Computed values

We ran RPBE on PtNiGeSi (Pmn2₁) (remark: doubtful: it includes the strain energy of another functional's geometry) and found that its E_f is -0.36 eV atom⁻¹.

We ran DFT (PBEsol) on O-site Cl (Cl_{O}) (site 2 of 2) in SrCaAu₄O₈ (I-4) (6.25% Cl-doped) (remark: doubtful: the moment doesn't fit the electron count, so bands are partly filled on this k-mesh) and found that its calculated largest gap near EF is 1.206 eV and its calculated occupied-unoccupied gap is 0.000 eV.